Simulation summary

GGA-PBEsol gives germanium atom replacing aluminum at the Σ3 [1$\bar{1}$0](111) symmetric tilt grain boundary in RhAl of CsCl type (solute concentration at the boundary of 1 atom/0.61 nm²) (remark: not checked against measurements) a lowest segregation energy, referenced to a substitutional site in bulk RhAl (negative values favour segregation) of -0.77 eV.